Computed values

Formula  Case  Theory  Remark  Shortest bond length In-O [Å]  Longest bond length In-O [Å]  Bond length In-Cl (to the adsorbate) [Å]
clean In2O3(111) (bixbyite, space group Ia-3)  surface In atom (bonded to 5 O, and to Cl of the adsorbate; 0.9 Å below the adsorbate-free surface's top heavy atom; one of 2 alike) beside reacted HCl (split into Cl (on In) and H (on O)), surface coverage 0.56 nm⁻²  r²SCAN+rVV10  other products may be lower  2.12  2.29  2.65